First-principles data

When the reaction O-H* + EtI → O-C2H5* + HI (EtI = iodoethane) on amorphous HfO2 surface with an OH density of 6.7 nm⁻² (cell footprint 1.19 nm²) is calculated with optB88-vdW//r²SCAN+rVV10 (remark: not checked against measurements; one patch of a glass that a learned potential made), the energy change of reaction from isolated reactants to adsorbed products is -0.22 eV, the ΔE_rxn (separated reactants → separated products) is 0.26 eV and the energy of desorption of the volatile product is 0.47 eV.
When CCHCHCO* dissociation into CHCHC* and CO* on Ir(211) is calculated with r²SCAN+rVV10//rev-vdW-DF2 (remark: not checked against measurements), the energy change of the surface reaction, each species adsorbed on its own is -1.48 eV.